At the r2SCAN+rVV10 level, an inhibitor layer of aniline (bound by aniline + F* → C6H6N* + HF) on amorphous SiO2 surface with 4.1 F atoms per nm² (1.45 nm² cell, 0.7 molecules per nm²) (remark: one patch of a glass that a learned potential made; the slab has a lower form; this layer may not form) shows a mean interatomic distance of the N-Si bonds to the surface of 1.69 angstrom, a Bader charge of the largest adsorbed moiety of a molecule, averaged over the molecules of -0.77 e and a Δμ per cell vs. the uninhibited surface (positive for positive end outward) of 0.07 e Å.